formula, space group, case, functional, remark, result
Mo2 Ru1 Si6, P-3m1, under an applied pressure of 3 GPa, r2SCAN, -, density of states within about 0.2 eV of the Fermi level 0.507 states/eV per atom
Ni1 W1, Pmm2, -, PBEsol, -, density of states within about 0.2 eV of the Fermi level 0.897 states/eV per atom
layered lithium vanadium disulfide, -, -, PBEsol, doubtful, density of states within about 0.2 eV of the Fermi level 0.440 states/eV per atom; mean Fermi velocity 2.919 10⁵ m/s
WZrS2Te2, P-6m2, "+1.5% biaxial strain in the (0001) plane, other dimensions held", LDA, -, density of states within about 0.2 eV of the Fermi level 0.394 states/eV per atom